First-principles data

three-coordinated Si dangling-bond site (all three neighbours O) near the interface of SiO2 on a Si(001) substrate, interface model 2, 2.6 Å into the amorphous SiO2 from interface 1, total charge 0, reaction: Si• + H2S → Si-SH + H / LC-ωPBE (remark: one path at one site in one model; the bonds that change differ from those named; the released atom ends up bonded, not free; an end point may not be fully relaxed; not checked against measurements) / ΔE_FS vs. DB⁰ + H2S(g): -0.17 eV